Computed values

tetragonal Al3Cu3NbTa (space group P4mm, no. 99), substitutional Au on the Cu site (next to 2 Al, 6 Cu, 2 Nb and 2 Ta), 1/12 substitution by r²SCAN → substitution energy E_sub -0.16 eV